Computed values

hybrid DFT (HSE06) run on trigonal Eu₂O₂S (P-3m1), (10-11) surface plane, 5.9-Å-thick slab finished: E_vac − E_VBM = 2.27 eV
DFT-PBEsol run on orthorhombic HfSn₂SiO₈ (Immm), (001) surface plane, 10.0-Å-thick slab finished: E_vac − E_VBM = 6.78 eV